First-principles data

ωB97X-D3(BJ) predicts that gaseous Co(OAc)2⁻ (triplet, rearranged, anion of: bis(acetato)cobalt) has a Hirshfeld charge on the Co atom of 0.11 e and a Hirshfeld spin population on the Co atom of 1.94.
harmonic transition-state theory on optB88-vdW//rev-vdW-DF2 predicts that cyclo[CH2CH2CH2CH2CHCH]* → cyclo[CH2CH2CH2CHCHCH]* + H* on N/Ti-terminated TiN(100) (remark: the same calculation in rev-vdW-DF2 missed its lab check on barriers) has a log10 of the forward rate constant in s⁻¹ (200 °C) of -0.3, a log10 of the forward rate constant in s⁻¹ (300 °C) of 1.8, a log10 of the forward rate constant in s⁻¹ (400 °C) of 3.4, a log10 of the backward rate constant in s⁻¹ (300 °C, per site at unit coverages) of 5.6 and a log10 of the reaction probability per collision from the gas (300 °C) of -7.9.
r2SCAN meta-GGA gives an O atom (neighbours Ga at 1.85 Å (which has 3 O), In at 2.05 Å (5 O), In at 2.14 Å (5 O); 5.68 Å from the defect) at an O vacancy holding one H (charge 0; as H on metal; the missing O was bonded to 1 Ga and 3 Zn; nearest metals Ga at 1.6 Å, Zn at 1.8 Å, Zn at 2.2 Å, Zn at 3.7 Å and Zn at 3.8 Å) in a-InGaZnO4 at a low density of 4.75 g/cm³ (remark: not checked against measurements; a learned potential made the glass; this form is never the stable one in HSE06) an isotropic ¹⁷O hyperfine coupling of -60.7 MHz, a principal ¹⁷O hyperfine value (smallest in size) of -51.5 MHz, a principal ¹⁷O hyperfine value (middle in size) of -52.0 MHz and a principal ¹⁷O hyperfine value (largest in size) of -78.5 MHz.
ωB97M-V/SMD//B3LYP-D4 gives the aqueous cleavage of the Si-O bond of Si-OH at a corner of the cube Si8O12, whose other corners bear H (a cluster model of SiO2) by HF with H3O⁺ (3 additional explicit water molecules, 1 M preassociated etchant, associative pathway) (remark: this method missed its lab check) a gas-phase electronic part of the Gibbs energy barrier at 25 °C of 12.9 kJ/mol, a continuum solvation part of the Gibbs energy barrier at 25 °C of -13.1 kJ/mol, a zero-point part of the Gibbs energy barrier at 25 °C of 11.9 kJ/mol, a thermal enthalpy part of the Gibbs energy barrier at 25 °C of -1.2 kJ/mol and an entropic (-TΔS) part of the Gibbs energy barrier at 25 °C of 60.9 kJ/mol.
a collision-limit estimate on ωB97M(2)//PBE0-D3(BJ) predicts that the gas-phase reaction Zr(NH2)(OMe)3 → Zr(NH2)(OMe)2 + OMe (remark: not checked against measurements) has a log10 of an upper bound on the high-pressure rate constant in s⁻¹ (200 °C) of -32.5, a log10 of an upper bound on the high-pressure rate constant in s⁻¹ (300 °C) of -23.4 and a log10 of an upper bound on the high-pressure rate constant in s⁻¹ (400 °C) of -17.0.
r2SCAN+rVV10 gives RuAl(110) slab, initially bare, with N surface coverage of 16.0 atoms per square nanometre (1.00 nm² supercell) (remark: a rebuilt layer, which a real surface needn't reach; r2SCAN+rVV10's magnetism here may be an artefact) a mean Bader charge before the modification (surface Ru bonded to 2 N of the added atoms) of -1.94 e, a mean Bader charge after the modification (surface Ru bonded to 2 N of the added atoms) of -0.54 e, a mean length of the intact back bonds to Al before the modification (surface Ru bonded to 2 N of the added atoms) of 2.574 Å and a mean length of the intact back bonds to Al after the modification (surface Ru bonded to 2 N of the added atoms) of 2.646 Å.
PBE0-D3(BJ) predicts that the gas-phase reaction SiBr3Cl → SiBr2Cl + Br has a reaction enthalpy at 298 K of 360.5 kJ/mol and a reaction entropy at 298 K and 1 bar of 151 J/(mol K).
HSE06-D3(BJ)//r2SCAN+rVV10 predicts that the reaction N-H* + Hf(OtBu)4 → N-Hf(OtBu)3* + tBuOH (Hf(OtBu)4 = tetrakis(tert-butoxo)hafnium) at a full inhibitor layer of acetic acid (bound by AcOH + NH2* → C2H3O2* + NH3; 4.3 per nm²) on a-Si3N4 surface bearing 4.3 NH2 groups and 4.3 NH groups per nm² (surface cell area 1.16 nm²) (remark: not checked against measurements; crowded by its periodic images; from a constrained structure, not a true saddle; its edge-sharing tetrahedra may be unusually reactive; one patch of a glass that a learned potential made; the slab has a lower form) has an activation barrier (from the adsorbed state) of 2.82 eV.
optB88-vdW//rev-vdW-DF2 gives CH3NCH2(ads) on Ir(111) (remark: the same calculation in rev-vdW-DF2 missed its lab check on binding energies) a harmonic free energy of adsorption at 10 Pa (200 °C) of -0.48 eV, a harmonic free energy of adsorption at 10 Pa (300 °C) of -0.20 eV and a harmonic free energy of adsorption at 10 Pa (400 °C) of 0.08 eV.
PBE0-D3(BJ) on r2SCAN+rVV10 geometries gives the reaction Si-O + H2 → Si-H + H-O of one molecule with one Si-O bond in phosphosilicate glass with one P to eight Si (modelled as Si32P4O74) (at one 1.62 Å bond picked as typical, with the attacked Si bonded to 4 O, and the leaving O to 2 Si at an angle of 148° to the bond) (remark: the same calculation in r2SCAN+rVV10 missed its lab check on reaction energies; the glass is a bond-switching model) a reaction energy (from the free gas and the empty glass, negative if favourable) of 1.38 eV.
LAK predicts that Li2Ga (Cmcm) (structure optimized with r2SCAN, axes chosen so that b > a > c) has a ballistic conductance per area (across the (111) plane) of 0.503 ×10¹⁵ S/m².
rev-vdW-DF2 gives the reaction C2H6* → 2 CH3* on Si-terminated PtSi(011) (axes b < a < c) (remark: not checked against measurements) a reaction energy (each species adsorbed separately) of -1.61 eV.
RPBE//rev-vdW-DF2 predicts that SiF3CH3* dissociation to CH3* + SiF3* on Mo3Si(110)-Si (remark: DFT didn't follow the whole path) has an energy of the transition state relative to the gas-phase reactant of 1.62 eV.
r2SCAN+rVV10 gives wurtzite Al0.67Sc0.33N with Lu on 2.08% of the cation sites (stress-free, one quasi-random Al31Sc16LuN48 cell) an effective coordination number of Al of 4.0, a mean bond length of Al of 1.909 Å, an effective coordination number of Sc of 4.0, a mean bond length of Sc of 2.075 Å, an effective coordination number of Lu of 4.0 and a mean bond length of Lu of 2.138 Å.
PBEsol on HSE06 geometries gives the model's only Si atom bonded to two O, one H and one Si in the Si in a stack of SiO2 on Si(111) (remark: atoms' shifts narrowly missed their lab check; one small model of the interface; the frozen core made Si's shifts 12% too large in test molecules) an initial-state Si 2p binding-energy shift (relative to the mean line inside the Si) of 0.69 eV.
ωB97M-V//ωB97X-D3(BJ) gives the gas-phase oxidative addition RhCp + CH4 → RhH(CH3)Cp (remark: this method missed its lab check on transition metals' reaction enthalpies) a reaction enthalpy at 298 K of -41.5 kJ/mol, a Gibbs energy of reaction at 100 °C and 1 bar of 8.1 kJ/mol, a Gibbs energy of reaction at 200 °C and 1 bar of 21.7 kJ/mol, a Gibbs energy of reaction at 300 °C and 1 bar of 35.0 kJ/mol and a Gibbs energy of reaction at 400 °C and 1 bar of 48.0 kJ/mol.